compound  space group  theory  remark  result  experimental value
Sr2Si5N8  Pmn21  OFR2  -  volume per atom 12.2 Å^3/atom  -
rock-salt EuTe  Fm-3m  r2SCAN+D4  the same as without the splitting, since it is a metal in r²SCAN+D4  maximum Gamma-point phonon wavenumber with the LO-TO correction 113 cm⁻¹  EuTe (phase not stated): zone-centre LO phonon 145 cm⁻¹ (1.8 K, resonant Raman scattering)
α-Sn  Fd-3m  vdW-DF-cx  the same as without the splitting, since it has no polar mode  maximum Gamma-point phonon wavenumber with the LO-TO correction 180 cm⁻¹  zone-centre LO phonon 197 cm⁻¹ (α, 300 K)
hexagonal PtPb  -  DFT (PBEsol)  -  a-axis length 4.301 Å  a = 4.258, c = 5.467 Å (anti-NiAs type, 298 K)